Computed values

compound, symmetry, system, method, remark, result
MgCdS2, P3m1, -1% uniaxial strain parallel to [1-100], PBE, -, ΔE vs. the undeformed cell 0.442 meV atom⁻¹; uniaxial tensile stress (negative in compression) -0.502 GPa
PdHg2Zn, Pmm2, "+3% biaxial strain in the (001) plane, other dimensions held", PET-OMat-S (machine-learned potential), -, ΔE vs. the undeformed cell 14.47 meV atom⁻¹; direction-averaged in-plane stress σip (positive for tension) 3.668 GPa
NaFeO2, C2/m, +1% uniaxial strain along [001], PET-OMat-S (machine-learned potential), doubtful, ΔE vs. the undeformed cell 0.503 meV atom⁻¹; uniaxial tensile stress (negative in compression) 1.497 GPa
Ga3Al2AsSb4, Imm2, "[100], [001] shear strain component = +2.25%", PBEsol, -, ΔE vs. the undeformed cell 1.723 meV atom⁻¹; tangential stress 0.888 GPa
AgAl3, P4/mmm, "-3% biaxial strain in the (001) plane, other dimensions held", PBE, -, ΔE vs. the undeformed cell 21.97 meV atom⁻¹; direction-averaged in-plane stress σip (positive for tension) -7.574 GPa
In5P2As3, Imm2, +1.5% isotropic strain within the (010) plane, PBEsol, -, ΔE vs. the undeformed cell 3.809 meV atom⁻¹; direction-averaged in-plane stress σip (positive for tension) 1.684 GPa
ScAlN2, P4/mmm, -0.8% isotropic strain within the (100) plane, PET-OMAD-S+D3(BJ) (machine-learned potential), -, ΔE vs. the undeformed cell 2.297 meV atom⁻¹; direction-averaged in-plane stress σip (positive for tension) -4.791 GPa
GeBiSbTe4, -, "sheet, -0.5% biaxial strain in its plane", PBEsol, -, ΔE vs. the undeformed cell 0.450 meV atom⁻¹; mean in-plane 2D stress (positive = tensile) -0.580 N/m
CoCuGe2, Pmn2_1, -0.5% isotropic strain within the (100) plane, SevenNet-0 (machine-learned potential), -, ΔE vs. the undeformed cell 0.109 meV atom⁻¹; direction-averaged in-plane stress σip (positive for tension) -0.244 GPa
half-Heusler NbCoSn, -, -0.75% isotropic strain within the (001) plane, PBE, -, ΔE vs. the undeformed cell 2.099 meV atom⁻¹; direction-averaged in-plane stress σip (positive for tension) -2.442 GPa
alpha-WB, I4_1/amd, -4.5% uniaxial strain parallel to [001], PET-OMAD-S (machine-learned potential), -, ΔE vs. the undeformed cell 28.84 meV atom⁻¹; uniaxial tensile stress (negative in compression) -20.98 GPa
Pb3SnTe4, P4/mmm, "biaxially strained by +2.4% in the (001) plane, cell otherwise fixed", GFN1-xTB (tight binding), -, ΔE vs. the undeformed cell 31.77 meV atom⁻¹; direction-averaged in-plane stress σip (positive for tension) 6.896 GPa
hcp Cu, P63/mmc, "+3% biaxial strain in the (11-20) plane, other dimensions held", MEAM (force field), -, ΔE vs. the undeformed cell 19.45 meV atom⁻¹; direction-averaged in-plane stress σip (positive for tension) 8.157 GPa
TiNb2CN2, P3m1, +1.2% uniaxial strain parallel to [11-20], SevenNet-l3i5 (machine-learned potential), -, ΔE vs. the undeformed cell 1.295 meV atom⁻¹; uniaxial tensile stress (negative in compression) 3.212 GPa
Cd4SSe2Te, Pmm2, +2% uniaxial strain parallel to [010], PBEsol, -, ΔE vs. the undeformed cell 1.442 meV atom⁻¹; uniaxial tensile stress (negative in compression) 0.861 GPa
LaYGa2O6, R32, +2% uniaxial strain along [0001], PBEsol, -, ΔE vs. the undeformed cell 3.245 meV atom⁻¹; uniaxial tensile stress (negative in compression) 4.767 GPa
Fe2PtNi2, Cm, "biaxially strained by +3% in the (001) plane, cell otherwise fixed", MACE-MPA-0 (machine-learned potential), -, ΔE vs. the undeformed cell 26.70 meV atom⁻¹; direction-averaged in-plane stress σip (positive for tension) 10.65 GPa
VNb2TaO8, P2/m, "under uniaxial strain of +2% in the [100] direction, other dimensions fixed", MACE-MPA-0 (machine-learned potential), -, ΔE vs. the undeformed cell 2.945 meV atom⁻¹; uniaxial tensile stress (negative in compression) 3.827 GPa
YCd4PO4, P4/mmm, +0.8% biaxial strain in the (001) plane, PBE, -, ΔE vs. the undeformed cell 1.321 meV atom⁻¹; direction-averaged in-plane stress σip (positive for tension) 1.546 GPa
MgZnF4, Cmmm, "[010], [001] shear strain component = +3%", LDA, -, ΔE vs. the undeformed cell 1.314 meV atom⁻¹; tangential stress 1.294 GPa
HfSiO4, Ima2, "+1% uniaxial strain along [100], other dimensions held", PBE, -, ΔE vs. the undeformed cell 0.700 meV atom⁻¹; uniaxial tensile stress (negative in compression) 1.075 GPa
Li2TaNbO6, Amm2, +0.75% isotropic strain within the (100) plane, PET-OMat-S (machine-learned potential), -, ΔE vs. the undeformed cell 0.548 meV atom⁻¹; direction-averaged in-plane stress σip (positive for tension) 0.799 GPa
LiInO2, R-3m, +0.75% uniaxial strain along [0001], PBE+D3(BJ), -, ΔE vs. the undeformed cell 0.256 meV atom⁻¹; uniaxial tensile stress (negative in compression) 0.982 GPa
HfWN2, P-6m2, -2.4% uniaxial strain parallel to [0001], PET-MAD-S 1.6 (machine-learned potential), -, ΔE vs. the undeformed cell 9.946 meV atom⁻¹; uniaxial tensile stress (negative in compression) -12.17 GPa